Computed values

At the DFT (PBEsol) level, Mg3SeTe2 [Imm2] (+1.5% [100] uniaxial strain) shows a maximum distance from Mg to its first-shell neighbors of 2.791 angstrom and an average strain perpendicular to the loading direction of -0.547 %.